Sn6S3Te2Se (Cm, monoclinic) was studied in hybrid DFT (HSE06) (remark: doubtful: the reference from which the result counts may be unsound), where its alloy formation enthalpy from the Cm parent compounds Sn2STe and Sn2SSe equals 1.062 meV per atom.